Relaxed structures from a DFT study of the reaction TiBr4* → TiBr3* + Br* on Al-terminated γ-TiAl(110) precovered with 6.6 C2H5 per nm²

They can include metastable forms and reference structures, such as a clean host or a free molecule. Learned potentials proposed many of the starting structures, and made any amorphous part.

A slab (Al48C18H45Ti36), relaxed in rev-vdW-DF2 with the first 48 atoms held:
147
Lattice="12.1905 0 0 -4.0635 11.2331 0 0 0 30" pbc="T T F"
Al 0 1.404 6
Al 4.064 1.404 6
Al 8.127 1.404 6
Al 0 4.212 6
Al 4.064 4.212 6
Al 8.127 4.212 6
Al 0 7.021 6
Al 4.064 7.021 6
Al 8.127 7.021 6
Al 0 9.829 6
Al 4.064 9.829 6
Al 8.127 9.829 6
Ti 2.032 0 7.404
Ti 6.095 0 7.404
Ti 10.159 0 7.404
Ti 2.032 2.808 7.404
Ti 6.095 2.808 7.404
Ti 10.159 2.808 7.404
Ti -2.032 5.617 7.404
Ti 2.032 5.617 7.404
Ti 6.095 5.617 7.404
Ti -2.032 8.425 7.404
Ti 2.032 8.425 7.404
Ti 6.095 8.425 7.404
Al 0 1.404 8.808
Al 4.064 1.404 8.808
Al 8.127 1.404 8.808
Al 0 4.212 8.808
Al 4.064 4.212 8.808
Al 8.127 4.212 8.808
Al 0 7.021 8.808
Al 4.064 7.021 8.808
Al 8.127 7.021 8.808
Al 0 9.829 8.808
Al 4.064 9.829 8.808
Al 8.127 9.829 8.808
Ti 2.032 0 10.212
Ti 6.095 0 10.212
Ti 10.159 0 10.212
Ti 2.032 2.808 10.212
Ti 6.095 2.808 10.212
Ti 10.159 2.808 10.212
Ti -2.032 5.617 10.212
Ti 2.032 5.617 10.212
Ti 6.095 5.617 10.212
Ti -2.032 8.425 10.212
Ti 2.032 8.425 10.212
Ti 6.095 8.425 10.212
Al -0.011 1.395 11.585
Al 8.133 1.432 11.645
Al -0.012 4.234 11.636
Al 8.135 4.223 11.606
Al 4.075 6.982 11.57
Al 8.141 7.002 11.595
Al -0.006 9.832 11.6
Al 4.075 9.838 11.614
Al 8.109 9.813 11.635
Al 4.056 1.408 11.681
Al 4.077 4.195 11.675
Al -0.025 7.045 11.661
Ti 2.059 8.46 12.883
Ti 6.119 0.042 13.017
Ti 10.113 0.004 12.996
Ti 1.986 2.78 12.958
Ti 10.183 2.835 13.025
Ti 1.999 5.627 13.006
Ti 6.088 8.364 12.984
Ti -2.104 11.17 13.03
Ti 6.153 2.807 13.103
Ti 6.123 5.563 13.1
Ti -2.019 5.673 13.119
Ti -2.095 8.43 13.107
Al -0.005 1.393 14.249
Al 3.995 6.992 14.216
Al 0.127 9.791 14.243
Al 8.275 4.197 14.299
Al 8.028 7.048 14.279
Al 4.091 1.306 14.562
Al 0.109 4.189 14.644
Al 4.364 9.736 14.637
Al 8.357 1.393 14.673
Al 7.95 9.869 14.664
H 5.546 5.029 14.984
H -1.506 6.189 14.996
Al 1.041 7.1 15.009
H -1.572 8.017 15.01
H 5.746 3.229 15.088
C 6.334 4.209 15.072
Al 2.969 4.477 15.099
C -2.231 7.08 15.052
H 2.75 0.246 16.323
H 3.252 8.072 16.291
C 3.595 9.119 16.436
C 3.396 1.131 16.47
H 6.694 1.915 16.525
C 6.896 4.413 16.511
C 9.43 7.045 16.518
H 2.648 9.681 16.509
H 7.177 0.265 16.567
C 7.593 1.283 16.561
C 0.12 3.778 16.647
H 7.929 4.036 16.645
H 8.336 7.191 16.61
H 2.688 1.95 16.674
H 10.557 2.485 16.689
C 7.576 9.996 16.654
H 6.635 10.578 16.653
H 0.845 2.95 16.756
H 6.904 5.483 16.752
C 3.569 4.388 17.006
H 9.653 6.076 16.986
H 4.803 6.221 17.006
C 0.525 7.19 16.951
H 7.286 8.995 17.017
H -0.453 9.167 16.996
H 4.332 3.598 17.067
H -0.331 6.51 17.076
H -2.313 7.847 17.122
C 10.982 3.336 17.245
H 10.226 4.138 17.204
H 0.537 4.615 17.226
H 0.661 0.453 17.332
H 6.295 3.892 17.27
H 5.055 0.113 17.477
H 1.347 6.693 17.497
H 2.718 3.999 17.589
C 4.087 5.679 17.648
C 0.222 8.539 17.607
H -2.654 10.116 17.64
C -3.622 10.644 17.617
C 4.313 0.901 17.669
H 5.247 8.504 17.728
H 1.137 9.125 17.762
C 4.369 9.167 17.753
H 9.304 0.988 17.916
C 8.339 1.514 17.877
H 4.879 1.805 17.945
H 3.271 6.383 17.861
H 4.735 10.174 17.985
H 8.557 2.576 18.056
H 11.074 3.026 18.301
H 3.734 0.6 18.561
H 4.6 5.486 18.607
H -0.259 8.422 18.594
H 3.738 8.841 18.599
H 7.74 1.159 18.735
H 8.184 10.664 18.652
